Calculated properties

compound & space group & system & functional & remark & result \\
\hline
Cu & Fm-3m & Mo migration by the vacancy mechanism, path: the lowest for long-range travel, on Cu's site, paired with a vacancy of Cu & GGA-PBEsol & a rival form or path lies close; this method missed its lab check & diffusion barrier at -1.5% volume change under isotropic (hydrostatic) strain 0.917 eV; diffusion barrier at +1.5% volume change under isotropic (hydrostatic) strain 0.943 eV; migration energy at -2% biaxial strain in the (111) plane for the most favorable orientation 0.824 eV; migration energy at +2% biaxial strain in the (111) plane for the most favorable orientation 0.862 eV; minimum hopping barrier among orientations at ε = -1% under uniaxial stress σ ∥ [100] 0.889 eV; minimum hopping barrier among orientations at ε = +1% under uniaxial stress σ ∥ [100] 0.858 eV \\
hafnium oxide (HfO$_2$) & Pca2$_1$ & Ca interstitial migration, path: the lowest for long-range travel along one line, charge +2 & r²SCAN & depends on the cell's size; a rival form or path lies close; not checked against measurements & diffusion barrier at -1.5% volume change under isotropic (hydrostatic) strain 2.471 eV; diffusion barrier at +1.5% volume change under isotropic (hydrostatic) strain 2.251 eV; migration barrier E$_m$ (ε$_{biaxial}$ = +2%, (001) plane) 1.999 eV; E$_m$ under [100] uniaxial stress at -1% strain 2.517 eV; E$_m$ under [100] uniaxial stress at +1% strain 2.209 eV \\
β-Ga2O3 & C2/m & Zr migration by the vacancy mechanism, path: the lowest for long-range travel along one line, on Ga's site, paired with a vacancy of Ga, charge -2 & r²SCAN & depends on the cell's size; a rival form or path lies close; not checked against measurements & diffusion barrier at -1.5% volume change under isotropic (hydrostatic) strain 2.186 eV; diffusion barrier at +1.5% volume change under isotropic (hydrostatic) strain 2.149 eV; migration barrier E$_m$ (ε$_{biaxial}$ = -2%, (001) plane) 1.875 eV; migration barrier E$_m$ (ε$_{biaxial}$ = +2%, (001) plane) 2.407 eV; E$_m$ under [100] uniaxial stress at -1% strain 2.072 eV; E$_m$ under [100] uniaxial stress at +1% strain 2.265 eV \\
rock-salt TaC & Fm$\bar{3}$m & O interstitial migration, path: the lowest for long-range travel & GGA-PBEsol & not checked against measurements & diffusion barrier at -1.5% volume change under isotropic (hydrostatic) strain 0.849 eV; diffusion barrier at +1.5% volume change under isotropic (hydrostatic) strain 0.894 eV; migration barrier E$_m$ (ε$_{biaxial}$ = -2%, (001) plane) 0.902 eV; migration barrier E$_m$ (ε$_{biaxial}$ = +2%, (001) plane) 0.987 eV; E$_m$ under [100] uniaxial stress at -1% strain 0.884 eV; E$_m$ under [100] uniaxial stress at +1% strain 0.901 eV \\
Au & - & migration of the $\mathrm{Co_{Au}}$–$\mathrm{Vac_{Au}}$ pair, path: the lowest for long-range travel & GGA-PBEsol & a rival form or path lies close; this method missed its lab check & diffusion barrier at -1.5% volume change under isotropic (hydrostatic) strain 0.954 eV; diffusion barrier at +1.5% volume change under isotropic (hydrostatic) strain 0.829 eV; migration energy at -2% biaxial strain in the (111) plane for the most favorable orientation 0.967 eV; migration energy at +2% biaxial strain in the (111) plane for the most favorable orientation 0.872 eV; minimum hopping barrier among orientations at ε = -1% under uniaxial stress σ ∥ [100] 0.875 eV; minimum hopping barrier among orientations at ε = +1% under uniaxial stress σ ∥ [100] 0.845 eV \\
alpha-Al$_2$O$_3$ & - & migration of the $\mathrm{F_{O}}$–$\mathrm{Vac_{O}}$ pair, path: the lowest for long-range travel, charge +3 & r²SCAN & the pair may not be bound; a rival form or path lies close; not checked against measurements & diffusion barrier at -1.5% volume change under isotropic (hydrostatic) strain 1.602 eV; diffusion barrier at +1.5% volume change under isotropic (hydrostatic) strain 1.504 eV; migration barrier E$_m$ (ε$_{biaxial}$ = -2%, (001) plane) 1.708 eV; migration barrier E$_m$ (ε$_{biaxial}$ = +2%, (001) plane) 1.385 eV; minimum hopping barrier among orientations at ε = -1% under uniaxial stress σ ∥ [100] 1.562 eV; minimum hopping barrier among orientations at ε = +1% under uniaxial stress σ ∥ [100] 1.516 eV \\
C & Fd-3m & F migration by the interstitial mechanism, path: the lowest for long-range travel, charge -1 & r²SCAN & depends on the cell's size; a rival form or path lies close; this method missed its lab check & diffusion barrier at -1.5% volume change under isotropic (hydrostatic) strain 0.696 eV; diffusion barrier at +1.5% volume change under isotropic (hydrostatic) strain 0.761 eV; migration energy at -2% biaxial strain in the (001) plane for the most favorable orientation 0.608 eV; migration energy at +2% biaxial strain in the (001) plane for the most favorable orientation 0.786 eV; minimum hopping barrier among orientations at ε = -1% under uniaxial stress σ ∥ [110] 0.719 eV \\
Pt & - & N interstitial migration, path: the lowest for long-range travel & GGA-PBEsol & this method missed its lab check & diffusion barrier at -1.5% volume change under isotropic (hydrostatic) strain 1.823 eV; diffusion barrier at +1.5% volume change under isotropic (hydrostatic) strain 1.743 eV; migration energy at -2% biaxial strain in the (111) plane for the most favorable orientation 1.607 eV; migration energy at +2% biaxial strain in the (111) plane for the most favorable orientation 1.514 eV; minimum hopping barrier among orientations at ε = -1% under uniaxial stress σ ∥ [100] 1.703 eV; minimum hopping barrier among orientations at ε = +1% under uniaxial stress σ ∥ [100] 1.733 eV \\
Si$_2$N$_2$O & Cmc2$_1$ & In interstitial migration, path: the lowest for long-range travel along one line, charge +1 & r²SCAN & not checked against measurements & diffusion barrier at -1.5% volume change under isotropic (hydrostatic) strain 0.845 eV; diffusion barrier at +1.5% volume change under isotropic (hydrostatic) strain 0.790 eV; migration barrier E$_m$ (ε$_{biaxial}$ = -2%, (001) plane) 0.950 eV; migration barrier E$_m$ (ε$_{biaxial}$ = +2%, (001) plane) 0.731 eV; E$_m$ under [100] uniaxial stress at -1% strain 0.808 eV; E$_m$ under [100] uniaxial stress at +1% strain 0.829 eV \\
CaF2-type CoSi$_2$ & - & migration of the $\mathrm{Pd_{Co}}$–$\mathrm{Vac_{Co}}$ pair, path: the lowest for long-range travel & GGA-PBEsol & not checked against measurements & diffusion barrier at -1.5% volume change under isotropic (hydrostatic) strain 2.465 eV; diffusion barrier at +1.5% volume change under isotropic (hydrostatic) strain 2.383 eV; migration energy at -2% biaxial strain in the (001) plane for the most favorable orientation 2.386 eV; migration energy at +2% biaxial strain in the (001) plane for the most favorable orientation 2.376 eV; minimum hopping barrier among orientations at ε = -1% under uniaxial stress σ ∥ [100] 2.425 eV; minimum hopping barrier among orientations at ε = +1% under uniaxial stress σ ∥ [100] 2.383 eV \\
zinc-blende ZnS & F-43m & Cu migration by the interstitial mechanism, path: the lowest for long-range travel, charge +1 & r²SCAN & not checked against measurements & diffusion barrier at -1.5% volume change under isotropic (hydrostatic) strain 0.480 eV; diffusion barrier at +1.5% volume change under isotropic (hydrostatic) strain 0.506 eV; migration energy at -2% biaxial strain in the (001) plane for the most favorable orientation 0.458 eV; migration energy at +2% biaxial strain in the (001) plane for the most favorable orientation 0.477 eV; minimum hopping barrier among orientations at ε = -1% under uniaxial stress σ ∥ [110] 0.480 eV; minimum hopping barrier among orientations at ε = +1% under uniaxial stress σ ∥ [110] 0.491 eV \\
Ag & - & migration of the $\mathrm{Cu_{Ag}}$–$\mathrm{Vac_{Ag}}$ pair, path: the lowest for long-range travel & GGA-PBEsol & a rival form or path lies close; this method missed its lab check & diffusion barrier at -1.5% volume change under isotropic (hydrostatic) strain 0.747 eV; diffusion barrier at +1.5% volume change under isotropic (hydrostatic) strain 0.679 eV; migration energy at -2% biaxial strain in the (111) plane for the most favorable orientation 0.739 eV; migration energy at +2% biaxial strain in the (111) plane for the most favorable orientation 0.649 eV; minimum hopping barrier among orientations at ε = -1% under uniaxial stress σ ∥ [100] 0.695 eV; minimum hopping barrier among orientations at ε = +1% under uniaxial stress σ ∥ [100] 0.669 eV \\
aluminum nitride (AlN) & - & Si interstitial migration, path: the lowest for long-range travel within one plane, charge +4 & r²SCAN & depends on the cell's size; a rival form or path lies close; not checked against measurements & diffusion barrier at -1.5% volume change under isotropic (hydrostatic) strain 3.039 eV; diffusion barrier at +1.5% volume change under isotropic (hydrostatic) strain 2.715 eV; migration barrier E$_m$ (ε$_{biaxial}$ = -2%, (001) plane) 2.983 eV; migration barrier E$_m$ (ε$_{biaxial}$ = +2%, (001) plane) 2.742 eV; minimum hopping barrier among orientations at ε = -1% under uniaxial stress σ ∥ [100] 2.907 eV; minimum hopping barrier among orientations at ε = +1% under uniaxial stress σ ∥ [100] 2.863 eV \\
magnesium oxide (MgO) & - & migration of the $\mathrm{Sn_{Mg}}$–$\mathrm{Vac_{Mg}}$ pair, path: the lowest for long-range travel, charge 0 & r²SCAN & not checked against measurements & diffusion barrier at -1.5% volume change under isotropic (hydrostatic) strain 3.098 eV; diffusion barrier at +1.5% volume change under isotropic (hydrostatic) strain 3.036 eV; migration energy at -2% biaxial strain in the (001) plane for the most favorable orientation 3.003 eV; migration energy at +2% biaxial strain in the (001) plane for the most favorable orientation 2.788 eV; minimum hopping barrier among orientations at ε = -1% under uniaxial stress σ ∥ [110] 3.029 eV; minimum hopping barrier among orientations at ε = +1% under uniaxial stress σ ∥ [110] 2.881 eV \\
Si & - & O interstitial migration, path: the lowest for long-range travel, charge 0 & r²SCAN & a doubtful electronic state; a loosely converged saddle; it may have changed its form; this method missed its lab check & diffusion barrier at -1.5% volume change under isotropic (hydrostatic) strain 2.430 eV; diffusion barrier at +1.5% volume change under isotropic (hydrostatic) strain 2.537 eV; migration energy at -2% biaxial strain in the (001) plane for the most favorable orientation 2.160 eV; migration energy at +2% biaxial strain in the (001) plane for the most favorable orientation 2.502 eV; minimum hopping barrier among orientations at ε = +1% under uniaxial stress σ ∥ [110] 2.544 eV \\
4H-SiC & P63mc & O migration by the vacancy mechanism, path: the lowest for long-range travel within one plane, on C's site, paired with a vacancy of C, charge +2 & r²SCAN & a rival form or path lies close; not checked against measurements & diffusion barrier at -1.5% volume change under isotropic (hydrostatic) strain 4.188 eV; diffusion barrier at +1.5% volume change under isotropic (hydrostatic) strain 4.096 eV; migration barrier E$_m$ (ε$_{biaxial}$ = -2%, (001) plane) 3.553 eV; minimum hopping barrier among orientations at ε = -1% under uniaxial stress σ ∥ [100] 4.044 eV; minimum hopping barrier among orientations at ε = +1% under uniaxial stress σ ∥ [100] 4.213 eV \\